Calculated properties

| Crystal | Space group | Functional | Result |
|---|---|---|---|
| Ag8ScZr | P4/m, No. 83 | r²SCAN+SOC | DOS within ~0.2 eV of EF 0.230 states/eV per atom |
| ordered Bi2Te2Se0.5S0.5 | P2/m, No. 10 | r²SCAN+D4 | average electron effective mass 0.11 m0 |